DFT results

According to r²SCAN+rVV10, RuHfZnO6 (space group P212121) has a ρ_calc of 7.33 g/cc, a ΔE vs. competing phases of 97 meV atom⁻¹, an E_coh of 5.57 eV per atom and a Fermi-level density of states of 0.31 per eV per atom.
At the r²SCAN level, FeMn6 (space group C2/m) shows an elastic shear modulus of 50 GPa and a Young's modulus of 125 GPa.
According to r²SCAN, a ZnMn3Nb3Si2(021) slab (space group Pnma) has a specific surface energy of 2.4 J m-2.
At the r²SCAN level, MnZn3PrN4 (space group Pm) (remark: 4f moments left out; the magnetic order is undecided) shows a magnetization M of 0.2 Bohr magnetons per atom.
At the PBEsol+DMFT at 600 K with a fixed double counting, paramagnetic level, SnCo2Sc (space group I4/mmm) (double counting: fixed, bands: pbesol, kelvin: 600) shows a DMFT bandgap Eg in the PM phase of 0.0 eV, a correlation-induced mass enhancement calculated with DMFT of 1.94, a Sommerfeld parameter γ per f.u. in dynamical mean-field theory (DMFT) of 31.7 mJ/(mol K²), a largest PM-state long-lived site magnetic moment along one axis calculated with DMFT of 0.49 μB and a largest instantaneous local magnetic moment along one axis from DMFT of 1.44 μB.
According to r²SCAN, Mg2Gd2O5 (space group P-1) has an E_f of -3.2 eV per atom.
According to r²SCAN+rVV10, Al4As2Se3 (space group C2) has a ρ_calc of 3.82 g/cc, a ΔE vs. competing phases of 8 meV atom⁻¹ and an E_coh of 4.06 eV per atom.
At the r²SCAN level, CuZr2N3 (space group Pnma) shows a mean atomic volume of 13 A^3/atom.
At the r²SCAN level, Zr3CoZn (space group Cmcm) shows a ρ_calc of 7.05 g/cc, a ΔE vs. competing phases of 43 meV atom⁻¹, an E_coh of 4.87 eV per atom and a Fermi-level density of states of 0.63 per eV per atom.
According to r²SCAN+rVV10, TiRuTeO7 (space group P21/c) has an E_f of -1.7 eV per atom.
At the HSE level, V2Hf3O8 (space group P2/c) shows a calculated bandgap of 2.7 eV.
According to r²SCAN+U, VRuAl2O6 (space group P1) has an E_f of -2.6 eV per atom.
According to r²SCAN, Fe2Mg8O11 (space group P-1) has a ρ_calc of 3.93 g/cc, a ΔE vs. competing phases of 54 meV atom⁻¹ and an E_coh of 5.21 eV per atom.
At the GW (G0W0 from HSE06) level, Mo6SrSe6 (space group P-1) shows a calculated bandgap of 0.3 eV.
According to r²SCAN+U, Ti2BaO4 (space group Pmmn) has an E_f of -3.2 eV per atom.
At the r²SCAN+rVV10 level, V2MnBiPo2 (space group P-3m1) shows a ρ_calc of 8.76 g/cc, a ΔE vs. competing phases of 65 meV atom⁻¹, an E_coh of 3.62 eV per atom and a Fermi-level density of states of 0.24 per eV per atom.
According to r²SCAN+U, MoNi3O6 (space group C2/m) has a ρ_calc of 5.50 g/cc and a ΔE vs. competing phases of 95 meV atom⁻¹.
According to r²SCAN, SrTa2H7 (space group I41md) has a mean atomic volume of 9 A^3/atom.
According to r²SCAN+U, SrMnGa2O6 (space group C2/c) has an E_f of -2.3 eV per atom.
At the r²SCAN+rVV10 level, ZrCaSe3 (space group Cmcm) shows a mean atomic volume of 24 A^3/atom.
According to the learned potential PET-MAD, at its own relaxed structure and not DFT's, TaSiO4 (space group I41/amd) has a volume after relaxation with a machine learning potential of 10.45 A^3/atom, a formation energy from a machine learning potential at its own optimized geometries of -2.775 eV per atom and a ML-potential decomposition energy (negative if stable, all structures relaxed with the same potential) of 195 meV atom⁻¹.
At the r²SCAN+U level, MnBiO3 (space group P21/c) shows an elastic shear modulus of 61 GPa and a Young's modulus of 147 GPa.
According to r²SCAN+U, TiNi2SiO6 (space group Pna21) has a max. atomic moment of 1.68 μB, a saturation magnetization of 0.00 T and an energy of the lowest non-ferromagnetic order relative to the ferromagnetic state of -2 meV per magnetic atom.
According to r²SCAN+U, AlFe2O4 spinel (space group Fd-3m) has an E_f of -2.2 eV per atom.